DFT results

formula & system & theory & remark & result \\
\hline
amorphous In-Ga-Zn oxide (In:Ga:Zn = 4:2:3) & In atom (neighbours O at 2.02, 2.10, 2.16, 2.18 and 2.20 Å; nearest metal Ga at 3.04 Å; 3.14 Å from the defect) at interstitial H (charge 0; as H on metal; nearest metals Zn at 1.8 Å, Ga at 2.6 Å, Zn at 2.8 Å, In at 2.8 Å and In at 3.1 Å) & LAK on r2SCAN geometries & a learned potential made the glass; the structure isn't a minimum in HSE06; this form is never the stable one in HSE06 & site-projected s spin magnetisation (PAW sphere) -0.001 electrons; p-projected spin density integrated over the atomic PAW sphere -0.002 electrons; d-orbital spin population in the atom's PAW sphere 0.000 electrons \\
F-terminated amorphous Al2O3 (7.2 F nm⁻²) & Cl atom (bonded to Ti; Cl-Ti 2.25 Å) of intact adsorbed TiCl4, adsorbed at an areal density of 0.90/nm² & PBEsol ΔSCF on r2SCAN+rVV10 geometries & its lab check passed, but had no case like this; one small patch, and a learned potential made the glass; the surface is metastable, as it has a lower form; partly dissociated, with a bond stretched by over 18%; a bond of the surface opens & Cl 2p3/2 XPS peak position on a binding-energy scale zeroed at the adsorbate-free surface's vacuum level and calibrated with one measured line 204.74 eV \\